Computed values

Task: estimate the HSE06 result for Na2TlInF6 (Pc).
Answer: calculated E$_{gap}$ 5.67 eV

Q: What does r2SCAN give for YHf4TaGa4 (P4/m)?
A: The elastic shear modulus is 70 GPa and the elastic modulus is 176 GPa.

Task: estimate the PBE result for ErScIr4Si4 (Pmma).
Answer: formation enthalpy -0.99 eV per atom

Measurements on KOH(H2O)2 (phase not stated) find a formation enthalpy of -251.2 kcal/mol (298.15 K).
Q: What does r²SCAN+rVV10 give for KOH·2H$_2$O (P4mm)?
A: The formation enthalpy is -1.26 eV per atom.